Calculated properties

SevenNet-l3i5 (machine-learned potential) run on Y4PN3 [Pm-3m] finished: isotropic shear modulus μ (Hill approximation) = 78.26 GPa, E_Hill = 190.7 GPa, elastic stiffness c11 = 218.5 GPa, elastic stiffness c12 = 60.21 GPa, elastic stiffness c44 = 77.66 GPa
PET-MAD-S 1.6 (machine-learned potential) run on HfWGeSiO8 [P-1] finished: isotropic shear modulus μ (Hill approximation) = 151.7 GPa, E_Hill = 381.6 GPa, ν_VRH = 0.258, aggregate compressional wave velocity VP = 7.586 km s⁻¹, transverse sound velocity vt of the polycrystalline aggregate = 4.332 km s⁻¹, θD from elastic constants = 662.6 K